First-principles data

formula, space group, system, method, remark, result
Be2Si2Bi3Sb, "C2, #5", -, DFT-PBEsol, -, bulk modulus 54 GPa
Mo4Se3, R-3m, -, r²SCAN+rVV10, -, ρ_calc 8.472 g/cm3; avg. NN distance rNN 2.512 Å; lattice parameter a 3.172 Å; unit cell dimension c 41.88 Å; Mo-site bond distance averaged over the first neighbor shell 2.543 Å
Pb2CdSeS2, C2/c, -, SevenNet-0 (machine-learned potential), doubtful: the cell and its end members may not have kept one structure, mixing energy relative to Pb2CdS3 and Pb2CdSe3 in the Immm structure 1.927 meV atom⁻¹
Sn2Cd2P3Sb, "C2, #5", -, DFT-PBEsol, without LO-TO splitting, highest-frequency Γ mode without LO–TO splitting 323 cm-1
Cd8S5Te3, "P3m1, #156", -, M06-HF, -, calculated band gap 5.40 eV
LaSrPSe, "R3m, #160", under biaxial strain of +1.6% in the (0001) plane, DFT (r2SCAN), -, strain perpendicular to the (0001) plane -1.268 %
InGa3N4, P-43m, +1% uniaxial strain along [110], DFT-PBEsol, -, strain energy Es 0.754 meV atom⁻¹; uniaxial stress σ (positive in tension) 2.289 GPa
VCu3S3Se, "R3m, #160", +0.75% strain applied along the [11-20] axis, PET-OMat-S (machine-learned potential), -, strain energy Es 0.184 meV atom⁻¹; uniaxial stress σ (positive in tension) 0.402 GPa